clean anatase-TiO2(101) slab, S atom (bonded to 2 H, and to Ti of the surface; donating 2 H bonds to O) of intact adsorbed H2S, adsorbed at an areal density of 0.86/nm²
functional: r²SCAN ΔSCF on r²SCAN+rVV10 geometries
remark: its lab check passed, but had no case like this
core-level S 2p3/2 binding energy (from the vacuum level of the adsorbate-free surface, calibrated to one measured line): 169.28 eV

bare cubic TaN(100), distorted, S atom (bonded to 2 C, and to Ta of the surface) of intact adsorbed thiophene, coverage 0.65 per nm²
functional: PBEsol ΔSCF on r²SCAN+rVV10 geometries
remark: its lab check passed, but had no case like this; the thin slab distorts; the surface is metastable, as it has a lower form; the slab is probably too thin, so it may be 0.4 eV off
core-level S 2p3/2 binding energy (from the Fermi level, calibrated to one measured line): 163.42 eV

a-SiO2/a-InGaZnO4 stack, added S atom (bonded to 3 O at 1.53 to 1.56 Å; 2.8 Å into the amorphous InGaZnO4 from the interface) at an O vacancy with added S (charge +6; 2.8 Å into the amorphous InGaZnO4 from the interface) in a stack
functional: HSE06 ΔSCF
remark: atoms' shifts narrowly missed their lab check; one small model of the interface; includes a wider rearrangement of the stack; an unsure alignment; atoms move off their sites; the passivant doesn't stay bonded at the defect
core-level S 2p3/2 binding energy (from the valence band maximum of amorphous InGaZnO4, calibrated to one measured line): 166.11 eV

α-cristobalite SiO2(101) with OSiMe3 and OH coverages of 2.4 and 2.4 nm⁻², S atom (bonded to O of the surface; accepting 2 H bonds from O) of adsorbed atomic S, adsorbed at an areal density of 0.61/nm²
functional: r²SCAN ΔSCF on r²SCAN+rVV10 geometries
remark: its lab check passed, but had no case like this; one of several forms of this termination; at best metastable, as a reacted form is lower; less sure, as electrons probably drifted into a level that the hole pulls down
core-level S 2p3/2 binding energy (from the vacuum level of the adsorbate-free surface, calibrated to one measured line): 167.70 eV

p(2×2)-O/Ir(111) (0.25 ML, fcc hollow), S atom (bonded to O and 2 Cl, and to Ir of the surface) of intact adsorbed SOCl2, adsorbed at an areal density of 0.98/nm²
functional: PBEsol ΔSCF on r²SCAN+rVV10 geometries
remark: at best metastable, as a reacted form is lower
core-level S 2p3/2 binding energy (from the Fermi level, calibrated to one measured line): 165.61 eV

Al2O3 on Al0.25Ga0.75N(0001), added S atom (bonded to 3 Al at 2.23 to 2.25 Å; 0.7 Å into the Al0.25Ga0.75N from the interface at the N face (000-1) of Al0.25Ga0.75N) at an N dangling bond (backed by three Al) with S in place of the N (charge 0; 0.7 Å into the Al0.25Ga0.75N from the interface at the N face (000-1) of Al0.25Ga0.75N) in a stack
functional: HSE06 ΔSCF
remark: atoms' shifts narrowly missed their lab check; one small model of the interface; the glass has partly ordered
core-level S 2p3/2 binding energy (from the valence band maximum of Al0.25Ga0.75N, calibrated to one measured line): 159.75 eV